DFT results

zinc-blende GaAs, W incorporated on the Ga sublattice, charge 0, spin 1/2, about D2d symmetry, nucleus: As with 1 W at 2.45 Å and 3 Ga at 2.47 Å, 2.45 Å from the atom with the most spin, mean of 4 alike; HSE06 (remark: the ground state is unsure); eQV_zz/h at the ⁷⁵As nucleus -75.0 MHz; asymmetry parameter η 0.05; local spin population from Voronoi analysis 0.000 electrons; atomic s spin population ρ_s (PAW sphere) -0.003 electrons; integrated p spin density inside the atomic PAW sphere -0.017 electrons; N_d↑ − N_d↓ in the atom's PAW sphere 0.005 electrons